DFT results

B2GP-PLYP-D3(BJ)//ωB97X-D3(BJ) run on gas-phase dissociative electron attachment e⁻ + InCl2(dmp) → InCl(dmp)⁻ + Cl, dmp: 3-dimethylaminopropyl (remark: not checked against measurements) finished: thermochemical threshold at 0 K = 2.56 eV
CCSD(T)//ωB97X-D3(BJ) run on gas-phase dissociative electron attachment e⁻ + ZrMeCl2 → ZrCl2⁻ + CH3 (remark: not checked against measurements) finished: thermochemical threshold at 0 K = 1.58 eV
ωB97M-V//ωB97X-D3(BJ) run on the gas-phase dissociative electron attachment e⁻ + PH2(NH2) → PH2 + NH2⁻ (remark: not checked against measurements) finished: thermochemical threshold at 0 K = 2.60 eV
B2GP-PLYP-D3(BJ)//ωB97X-D3(BJ) run on TaF2 + O⁻ channel of DEA to gaseous TaOF2 (remark: not checked against measurements; a ground state's spin is unsure) finished: thermochemical threshold at 0 K = 6.77 eV
B2GP-PLYP-D3(BJ)//ωB97X-D3(BJ) run on gas-phase dissociative ionization e⁻ + SiMe3(OAc) → SiMe3 + OAc⁺ (rearranged) + 2 e⁻ (remark: not checked against measurements) finished: thermochemical threshold at 0 K = 12.86 eV
B2GP-PLYP-D3(BJ)//ωB97X-D3(BJ) run on CF2⁻ + CHF channel of dissociative attachment to C2HF3 in the gas phase, parent molecule: trifluoroethylene (remark: not checked against measurements) finished: thermochemical threshold at 0 K = 4.47 eV
r2SCAN-D4//ωB97X-D3(BJ) run on gas-phase dissociative ionization e⁻ + Si(CH2SiMe3)F3 → Si(CH2SiMe3)F2⁺ (rearranged) + F + 2 e⁻ (remark: not checked against measurements) finished: thermochemical threshold at 0 K = 12.50 eV
r2SCAN-D4//ωB97X-D3(BJ) run on gas-phase dissociative electron attachment e⁻ + SiMe3I → SiMe2I + CH3⁻ (remark: not checked against measurements) finished: thermochemical threshold at 0 K = 3.68 eV
CCSD(T)//ωB97X-D3(BJ) run on gas-phase dissociative electron attachment e⁻ + Si(iPr)F2 → Si(iPr)F⁻ + F (remark: not checked against measurements) finished: thermochemical threshold at 0 K = 4.69 eV
r2SCAN-D4//ωB97X-D3(BJ) run on dipolar dissociation (DD) channel e⁻ + AsO2F → O⁻ + [AsOF]⁺ + e⁻ (gas phase) (remark: not checked against measurements) finished: thermochemical threshold at 0 K = 12.53 eV
CCSD(T)//ωB97X-D3(BJ) run on ionizing electron–molecule collision e + Mo(N2) → N2 + Mo⁺ + 2e in the gas phase (remark: not checked against measurements) finished: thermochemical threshold at 0 K = 7.09 eV
B2GP-PLYP-D3(BJ)//ωB97X-D3(BJ) run on the gas-phase dissociative electron attachment e⁻ + AsH(CF3) → AsH⁻ + CF3 (remark: not checked against measurements) finished: thermochemical threshold at 0 K = 1.47 eV